Simulation summary

| crystal | symmetry | system | theory | V/N [Å3/atom] |
|---|---|---|---|---|
| Zn5S4Se | R3m | -0.75% uniaxial strain along [11-20] | Stillinger-Weber (force field) | 20.4 |
| orthorhombic LiInSn₂O₆ | Pmm2 | - | MACE-MPA-0 (machine-learned potential) | 14.3 |
| tetragonal InGa₂Al₂As₅ | I-4m2 | +1% biaxial strain in the (001) plane | PBEsol | 24.1 |
| SnSiO4 | P2 | - | SevenNet-l3i5 (machine-learned potential) | 15.9 |